First-principles data

the aqueous cleavage of the Ge-O bond of GeCl3-OGeH3 (a cluster model of GeO2) by H3PO4, 3 further explicit waters, etchant at 1 mol/L, associative path; LC-ωPBE-D3(BJ)/SMD//B3LYP-D4 (remark: this method missed its lab check); Gibbs free energy of the product complex relative to the separated reactants at 25 °C: 32.3 kJ/mol
N on O's site with added H near the interface of amorphous Al2O3 on bixbyite In2O3(001), 0.1 Å into the bixbyite In2O3 from interface 1; hybrid DFT (HSE06) (remark: one site in one model; the passivant doesn't stay bonded at the defect); total spin magnetisation in charge state +1: 1 μ_B; largest local magnetic moment by Hirshfeld analysis, on N, charge state +1: 0.83 μ_B
SiF2I_ad → SiFI_ad + F_ad on δ-Ni2Si (100) (Ni-terminated, axes b < a < c); harmonic transition-state theory on RPBE//rev-vdW-DF2 (remark: an adsorbate has partly split); 300 °C reverse rate constant per site at unit coverages, log10(k/s⁻¹): 7.0
a free-standing (210) film of 5 cation layers cut from antipolar orthorhombic (Pbca) HfO2, indexed on a 10.0 × 5.2 × 5.0 Å cell, bare; r2SCAN+rVV10 (remark: this method missed its lab check); expansion (+) or contraction (−) of the 1–2 cation layer spacing relative to bulk (numbering starts at the face with the higher vacuum level): -10.1 %; expansion (+) or contraction (−) of the 2–3 cation layer spacing relative to bulk (numbering starts at the face with the higher vacuum level): 3.3 %; expansion (+) or contraction (−) of the 3–4 cation layer spacing relative to bulk (numbering starts at the face with the higher vacuum level): 5.8 %; expansion (+) or contraction (−) of the 4–5 cation layer spacing relative to bulk (numbering starts at the face with the higher vacuum level): -16.2 %
O vacancy near the amorphous HfO2/amorphous SiO2 interface, 5.5 Å into the amorphous HfO2 from interface 1, total charge 0, reaction: the O vacancy + H2 → 2 H on its cations; RPBE + transition-state theory with a kT/h prefactor (remark: one path at one site in one model; not checked against measurements); common logarithm of the zero-point-corrected back-reaction rate in s⁻¹ at 125 °C: -12.9; common logarithm of the zero-point-corrected back-reaction rate in s⁻¹ at 400 °C: -2.1
N on O's site in amorphous In-Ga-Zn oxide (In:Ga:Zn = 1:1:2), at an O site originally bonded to Zn at 1.92 Å, Zn at 1.95 Å, In at 2.11 Å, Fermi level at the conduction band minimum, against ½N2 and ½O2; DFT (r2SCAN) (remark: a learned potential made the glass; not checked against measurements, and a related check on crystals missed; one site in one model); E_f (q = -1): 4.11 eV
gas-phase reaction Si(OMe)3(acac) → Si(OMe)3 + acac, acac: acetylacetonato; ωB97M-V//PBE0-D3(BJ) (remark: not checked against measurements); enthalpy of bond dissociation at 298 K: 440.4 kJ/mol; ΔG (298 K, 1 bar): 369 kJ/mol; ΔG (500 K, 1 bar): 322 kJ/mol; ΔG (700 K, 1 bar): 277 kJ/mol
Ge(110) surface with each topmost Ge atom bonded to one H atom, etch step (*Ge)(*GeH)2GeH + H2O(g) + H2O(g) → (*GeH)2GeH(OH) + *GeH + H2O(g) (H2O breaking the Ge-Ge back bond, with a second H2O as the proton's relay), simulation cell of 1.36 nm²; HSE06-D3(BJ)//r2SCAN+rVV10 (remark: its k-points omit Γ, so the gap may be too wide); calculated initial thin-slab band gap including surface states: 2.47 eV; HOMO level of the slab before the etch step (E_vac = 0): -5.15 eV; lowest unoccupied level of the slab relative to the vacuum level before reaction: -2.68 eV; calculated electronic band gap of the thin slab model at the end of the step, including surface states, with any evolved gas removed: 2.49 eV; E_HOMO − E_vac of the slab (after the step, any gaseous product desorbed): -5.01 eV; vacuum-referenced energy of the slab's lowest unoccupied state after reaction and desorption of any volatile product: -2.52 eV
Zn/Ti co-substituted wurtzite AlN with cation-site fractions of 16.7% Zn and 16.7% Ti, (0001) film, εxx = εyy = -2%, single SQS cell (Al32Zn8Ti8N48); r2SCAN+rVV10; average QTAIM atomic charge of Al: 2.50 e; average QTAIM atomic charge of Zn: 1.10 e; average QTAIM atomic charge of Ti: 2.03 e; average QTAIM atomic charge of N: -2.19 e
hydrolysis of the Ge–Si bond in the SiGe cluster model GeH3-SiH3 by H2O in aqueous solution, extra explicit H2O: 3, medium: pure water, mechanism: direct with no adduct; DLPNO-CCSD(T)/CBS//B3LYP-D4 plus ωB97M-V/SMD solvation (remark: this method missed its lab check; ωB97M-V's barriers for Ge and SiGe are far above those from measured etch rates); ΔG‡(25 °C, largest rise from reactants or any earlier minimum): 213.7 kJ/mol; log10 of the per-bond transition state theory rate in s⁻¹ at 25 °C in pure H2O: -24.6
initially clean α-MoO3(010) surface with 0.8 O atoms per nm² each replaced by 2 F, surface area of 1.29 nm² per cell; r2SCAN+rVV10 (remark: from a provisional projection; the slab may be too thin); mean F–Mo pair ICOHP for added F located more than 0.6 Å below the topmost of its 2 bonded Mo: -2.62 eV; avg. F-Mo ICOBI bond order (added F bonded to 2 Mo, ≥1 of them over 0.6 Å above it): 0.28
clean (111) facet of Cu, reaction IMe → C5H7N2* + H* (by C-H scission; IMe = 1,3-dimethylimidazol-2-ylidene), A = 0.88 nm² per cell; r2SCAN+rVV10; C–H separation at the saddle point for the bond that breaks: 1.64 Å; lower bound on the magnitude of the imaginary vibrational frequency at the transition state: 1040 cm^-1; zero-point vibrational energy (ZPVE) correction to the transition-state energy vs separated reactants: -0.16 eV
Ta(NH3)Cp(CO) adsorbed on N-terminated ε-TaN(10-11); rev-vdW-DF2; sum of net atomic Bader charges over the adsorbate: -1.19 e; ΔΦ_ads at an area of 1.12 nm² per adsorbate: -1.12 eV; highest adsorbate normal-mode frequency (harmonic approximation): 3427 cm^-1
reaction Mo(cyclo[CCHCHCHCHCH])(C6H6)* → Mo(C6H6)* + cyclo[CCHCHCHCHCH]* on Si-terminated hexagonal MoSi2(10-11); rev-vdW-DF2; Mo–C distance in the transition state, breaking bond: 2.79 Å; TS imaginary mode frequency with a frozen slab (absolute value): 93 cm^-1; Bader charge on the adsorbate in the transition state (net): -0.24 e; zero-point energy correction to the forward activation energy: -0.01 eV
gas-phase reaction WCl5 + cyclo[CH2SiH2CH2SiH2] → W(CH2SiH2CH2SiH2Cl)Cl4, second reactant: a molecular model of a carbosilane ring of two Si; surface modeled: a low-k organosilicate; transition-state theory with Eckart tunneling on PW6B95-D3(BJ)//ωB97X-D3(BJ) (ωB97X-V for some structures) (remark: not checked against measurements; strong spin-orbit coupling is left out); log10 of the high-pressure-limit rate constant (cm³ molecule⁻¹ s⁻¹) at 100 °C: -24.2; log10 of the high-pressure-limit rate constant (cm³ molecule⁻¹ s⁻¹) at 200 °C: -22.2; log10 of the high-pressure-limit rate constant (cm³ molecule⁻¹ s⁻¹) at 300 °C: -20.9; log10 of the high-pressure-limit rate constant (cm³ molecule⁻¹ s⁻¹) at 400 °C: -20.0
gas-phase reaction Al(CH3)2Cp → Al(CH3) + cyclo[CH(CH3)CHCHCHCH]; ωB97M(2)//PBE0-D3(BJ) (remark: not checked against measurements); reaction enthalpy at 298 K: 223.5 kJ/mol